Task: estimate the LDA result for SnNiCuAg (F-43m) (remark: doubtful: it includes the strain energy of another functional's geometry).
Answer: ΔHf 0.1 eV atom⁻¹

Task: estimate the rSCAN result for Mg3SSe2 (P3m1) (remark: doubtful: it includes the strain energy of another functional's geometry).
Answer: ΔHf -1.5 eV atom⁻¹

Task: estimate the PBE result for NiPtGe2 (Pmn21).
Answer: ΔHf -0.4 eV atom⁻¹

Q: What does PBE+D3(BJ) give for CsSeO4 (I41/amd) (remark: doubtful: it includes the strain energy of another functional's geometry)?
A: The ΔHf is -0.9 eV atom⁻¹.

Q: What does PW91 give for tantalum(III) nitride (P-62m) (remark: doubtful: it includes the strain energy of another functional's geometry)?
A: The ΔHf is -1.4 eV atom⁻¹.
Measurements on TaN (hexagonal) find a formation enthalpy of -251 kJ/mol (298 K).

Task: estimate the r2SCAN result for Al2GaInO6 (R3).
Answer: ΔHf -2.5 eV atom⁻¹

Task: estimate the PET-OMAD-S (machine-learned potential) result for MoWTa (Fmm2).
Answer: ΔHf -0.1 eV atom⁻¹

Q: What does PET-OMAD-S+D3(BJ) (machine-learned potential) give for Ca2Sr2AsPBr2 (I4/mmm)?
A: The ΔHf is -1.6 eV atom⁻¹.

Q: What does PET-MAD-S 1.6 (machine-learned potential) give for WMo3C4 (Imm2)?
A: The ΔHf is -0.2 eV atom⁻¹.

Task: estimate the PBEsol result for CsPbBr2Cl (P4/mmm).
Answer: ΔHf -1.5 eV atom⁻¹

Task: estimate the PET-MAD-S 1.6 (machine-learned potential) result for InGa2Al3PN5 (Cm).
Answer: ΔHf -0.7 eV atom⁻¹

Q: What does PET-OMAD-S (machine-learned potential) give for orthorhombic palladium disulfide (remark: doubtful: it includes the strain energy of another functional's geometry)?
A: The ΔHf is -0.3 eV atom⁻¹.
Measurements on it find a formation enthalpy of -19.4 kcal/mol (298 K).

Task: estimate the PBEsol+D3 result for a sheet of Sn3S2Se4 (Cm) (1L) (remark: doubtful: it includes the strain energy of another functional's geometry).
Answer: ΔHf -0.3 eV atom⁻¹

Q: What does PBE+D3(BJ) give for a sheet of MnZnPCl (R3m) (1 layer) (remark: not the ground state)?
A: The ΔHf is -0.3 eV atom⁻¹.

Q: What does SevenNet-l3i5+D3(BJ) (machine-learned potential) give for SnGeO4 (P-421m)?
A: The ΔHf is -1.7 eV atom⁻¹.

Task: estimate the PBEsol result for monoclinic silver orthovanadate.
Answer: ΔHf -1.1 eV atom⁻¹